First-principles data

RuPd2NiGe2 (001) surface (P-4m2), 19.5 Å thin film | PBE | avg. NN distance r_NN 2.482 Å | film thickness t from the outermost nuclear positions 17.29 Å | shortest interatomic distance 2.446 Å
CoNi3Si8 (Cmmm), Cu-on-Ni substitution (Cu_Ni) (site 1 of 2), substituted fraction x = 1/6 | PBEsol | substitution energy 2.0 eV
In4GaAlAsP5 (Cm) | PET-OMAD-S (machine-learned potential) | K_0 68 GPa
LiBaBi (P-62m) | PET-OMat-S+D3(BJ) (machine-learned potential) | cell volume per atom 33 Å³/atom
yttrium oxytelluride (Y2O2Te) (I4/mmm), (100) surface plane, 3.9 Å thin film | r2SCAN | calculated E_g (direct) 1.572 eV
PdNiGaAs (Pmn2_1), Ag-on-Pd substitution (Ag_Pd), substituted fraction x = 1/8 | PBEsol | density of states N(E) averaged over approximately E_F ± 0.4 eV 0.352 states/eV per atom
AgIr (P4/mmm) | LAK (remark: doubtful) | largest local magnetic moment (spin contribution) 1.379 Bohr magnetons
Y2TaNbO8 (C2), N-on-O substitution (N_O) (site 2 of 4), with 6.25% nitrogen | PBE | length of lattice vector a 7.057 Å | length of lattice vector b 11.10 Å | lattice parameter c 5.079 Å | average distance from the dopant site to its nearest neighbor 1.975 Å | volume change per atom 0.595 %